Sc in place of one Ni atom 4.0 Å below the Ni/Si-terminated NiSi(111) surface, axes b < a < c | rev-vdW-DF2 (remark: metastable, as a structure with a displaced host atom lies lower) | height of Sc above the clean surface's top atoms: -3.71 Å | displacement of Sc from the lattice site: 0.41 Å | distance from Sc to the nearest Si: 2.52 Å | distance from Sc to the nearest Ni: 2.62 Å | Bader charge of Sc: 1.26 e | largest displacement of a host atom: 0.46 Å
Sc substituting for one Ni atom in the outermost layer of the ferromagnetic Ni(111) surface | rev-vdW-DF2 | height of Sc above the clean surface's top atoms: 0.57 Å | displacement of Sc from the lattice site: 0.57 Å | distance from Sc to the nearest Ni: 2.57 Å | Bader charge of Sc: 1.37 e | change in the slab's magnetic moment: -2.7 μB | largest displacement of a host atom: 0.04 Å
Sc_Mo in MoSi2(10-11) (hexagonal, Si termination, site depth 1.2 Å) | rev-vdW-DF2 | height of Sc above the clean surface's top atoms: -0.79 Å | displacement of Sc from the lattice site: 0.42 Å | distance from Sc to the nearest Si: 2.66 Å | Bader charge of Sc: 1.35 e | largest displacement of a host atom: 0.31 Å
Sc in place of one Ir atom 2.3 Å below the Al/Ir-terminated IrAl(110) surface | rev-vdW-DF2 | height of Sc above the clean surface's top atoms: -1.94 Å | displacement of Sc from the lattice site: 0.41 Å | distance from Sc to the nearest Ir: 2.65 Å | distance from Sc to the nearest Al: 2.75 Å | Bader charge of Sc: 1.33 e | largest displacement of a host atom: 0.42 Å